Computed values

Sc2Au3In (space group P-3m1) by PET-OMat-S (machine-learned potential) -> formation enthalpy -0.72 eV/atom
hexagonal Ti3Cu4Ge2 (space group P-62m) by GGA-PBEsol -> density of states within about 0.2 eV of the Fermi energy 0.480 states/eV per atom, G_Hill 79.63 GPa, modulus of elasticity (Hill average) 204.1 GPa, C11 251.8 GPa, C12 95.02 GPa, C13 121.5 GPa